GGA-PBE run on yttrium oxyorthogermanate (Y2GeO5) (C2/c, No. 15), (001)-plane biaxial strain: +1.6%, cell clamped out of plane finished: average nearest-neighbour interatomic distance = 1.945 angstrom, minimum first-shell coordination distance d_min of Ge = 1.768 angstrom, longest Ge bond length in the first coordination shell = 1.807 angstrom
r²SCAN run on gallium phosphate (GaPO4) (Pnma, No. 62), constrained to the InPO4 lattice finished: average nearest-neighbour interatomic distance = 1.601 angstrom, ⟨dNN⟩ (Ga site, 6-fold coordination) = 2.125 angstrom
DFT-LDA run on zinc indium sulfide (ZnIn2S4), nanosheet, uniaxially strained by +3% along a shortest lattice vector finished: average nearest-neighbour interatomic distance = 2.391 angstrom, height difference Δz between the highest and lowest atoms = 9.204 angstrom, minimum first-shell coordination distance d_min of In = 2.386 angstrom, longest In bond length in the first coordination shell = 2.740 angstrom, in-plane strain perpendicular to the loading direction = -1.503 %
GGA-PBEsol run on CoNi3Si8 (Cmmm, No. 65), [010] axis strained by +4.5%, remaining dimensions unchanged finished: average nearest-neighbour interatomic distance = 2.334 angstrom, minimum first-shell coordination distance d_min of Co = 2.321 angstrom, longest Co bond length in the first coordination shell = 2.331 angstrom
GGA-PBE run on BiCl3, sheet, +0.8% uniaxial strain in its plane, at right angles to a shortest lattice vector finished: average nearest-neighbour interatomic distance = 2.752 angstrom, height difference Δz between the highest and lowest atoms = 3.135 angstrom, minimum first-shell coordination distance d_min of Cl = 2.751 angstrom, longest Cl bond length in the first coordination shell = 2.754 angstrom, in-plane strain perpendicular to the loading direction = -0.473 %
PBE+D3(BJ) run on Hg2SbBr (R3m, No. 160), constrained to the Hg2AsBr lattice finished: average nearest-neighbour interatomic distance = 2.710 angstrom, ⟨dNN⟩ (Sb site, 4-fold coordination) = 2.638 angstrom
GGA-PBE run on TiNi3GeSi3 (Pm, No. 6), (001)-plane biaxial strain: +4.5%, cell clamped out of plane finished: average nearest-neighbour interatomic distance = 2.417 angstrom, minimum first-shell coordination distance d_min of Ge = 2.429 angstrom, longest Ge bond length in the first coordination shell = 2.918 angstrom
GGA-PBEsol run on SrCaHf2O6 (P4/mmm, No. 123), constrained to the SrCaPb2O6 lattice finished: average nearest-neighbour interatomic distance = 2.276 angstrom, ⟨dNN⟩ (Hf site, 6-fold coordination) = 2.107 angstrom
GGA-PBEsol run on Ge5SiN8 (I-4, No. 82), (001)-plane biaxial strain: +1%, cell clamped out of plane finished: average nearest-neighbour interatomic distance = 1.824 angstrom, minimum first-shell coordination distance d_min of Si = 1.770 angstrom, longest Si bond length in the first coordination shell = 1.770 angstrom
r²SCAN run on HfTaPd2Si4 (Pm, No. 6), (100)-plane biaxial strain: +2%, cell clamped out of plane finished: average nearest-neighbour interatomic distance = 2.521 angstrom, minimum first-shell coordination distance d_min of Pd = 2.493 angstrom, longest Pd bond length in the first coordination shell = 2.978 angstrom
GGA-PBE run on HfVSi4 (Amm2, No. 38), [100], [010] shear strain component = +4.5% finished: average nearest-neighbour interatomic distance = 2.488 angstrom, minimum first-shell coordination distance d_min of Si = 2.403 angstrom, longest Si bond length in the first coordination shell = 2.986 angstrom
GGA-PBE run on Ga3AlN3P (P3m1, No. 156), (0001)-plane biaxial strain: +1.5%, cell clamped out of plane finished: average nearest-neighbour interatomic distance = 2.005 angstrom, minimum first-shell coordination distance d_min of N = 1.903 angstrom, longest N bond length in the first coordination shell = 2.063 angstrom